MgCdZn3S5 (R3m), (11-20) surface, 5.8 Å film | PET-OMat-S (machine-learned potential) | surface energy: 0.41 J/m2